Calculated properties

Task: estimate the SevenNet-l3i5 (machine-learned potential) result for Bi2FeNiO6 (space group R3) (+0.75% uniaxial deformation along [0001]).
Answer: E(ε) − E(0) 0.111 meV atom⁻¹ and σ (uniaxial, tension positive) 0.365 GPa

Task: estimate the PET-OMAD-S (machine-learned potential) result for AuAg2Bi2 (space group Cmce) ((100)-plane biaxial strain: +2.4%, cell clamped out of plane).
Answer: E(ε) − E(0) 13.86 meV atom⁻¹ and direction-averaged in-plane stress σ_ip (positive for tension) 3.845 GPa